Simulation summary

Formula & Symmetry & System & Theory & Remark & Result \\
\hline
potassium lutetium selenide KLuSe$_2$ & P-3m1, trigonal & ε$_{biax}$ = -1% in the (10-10) plane & DFT (PBEsol) & without LO-TO splitting & highest zone-center phonon frequency 184 cm-1 \\
intermetallic HfZr$_3$Pd$_2$ & P4mm, tetragonal & - & DFT (r2SCAN) & - & lowest optical phonon at the zone centre (negative if imaginary) 67.43 cm⁻¹ \\
Be$_2$Hg$_2$Se$_3$Te & R3m, rhombohedral & - & sX-LDA & - & volume 23 Å³/atom \\
Ga3AlP2As2 & P3m1 & - & DFT (PBEsol) & - & volume 21 Å³/atom \\
intermetallic MnFeZnAl$_3$ & I4/mmm, tetragonal & - & DFT (PBEsol) & - & formation energy -0.2 eV/atom \\
molybdenum tantalum carbide MoTaC$_2$ & P6$_3$/mmc, hexagonal & - & hybrid DFT (HSE06) & doubtful: it includes the strain energy of another functional's geometry & formation energy -0.2 eV/atom \\
niobium gold carbide Nb$_2$AuC & R-3m, rhombohedral & ε$_{biax}$ = +1.5% in the (10-10) plane & hybrid DFT (HSE06) & - & density of states within about 0.2 eV of the Fermi level 0.402 states/eV per atom; mean Fermi velocity 5.883 10⁵ m/s; energy relative to the unstrained cell 8.033 meV/atom; mean in-plane stress, positive in tension 5.690 GPa \\
intermetallic VMo & Pm-3m, cubic & - & DFT (r2SCAN) & - & lattice constant a 3.060 Å; density 8.514 g/cm³; mean distance to the nearest neighbour 2.650 Å \\